DFT results

We ran r²SCAN on MgZn2-type CrBe2 and found that its average net Bader charge per Cr atom is 0.08 e. We ran r²SCAN+rVV10 on Sn4SF6 in Cmc21 and found that its minimum tin–fluorine bond distance d_min is 2.12 angstrom and its minimum tin–sulfur bond distance d_min is 2.55 angstrom. We ran r²SCAN on intermetallic Ag7Zn2Ga2 in Imm2 and found that its N(EF) is 0.25 per eV per atom. We ran r²SCAN on intermetallic Sr2PdAl2 in C2/c and found that its second-order elastic constant C46 is 3.0 GPa.